{"formula": "AlCuTe₄Zn₂", "sg": "I-42m, No. 121", "xc": "rVV10", "mean atomic volume [Å^3/atom]": 29}
{"formula": "GaSbO₄ (gallium antimonate)", "sg": "P2/c, No. 13", "xc": "DFT-r2SCAN", "max. Γ phonon freq. (computed cell) [cm^-1]": 783.4}
{"formula": "ScTaO₄ (scandium orthotantalate)", "sg": "I-4m2, No. 119", "xc": "DFT-PBEsol", "εs": 31}
{"formula": "TaW3", "sg": "P4/mmm", "xc": "r²SCAN+rVV10", "density of electronic states g(E) within roughly 0.2 eV on either side of the Fermi level [states/eV per atom]": 0.352, "average vF [10⁵ m/s]": 7.833}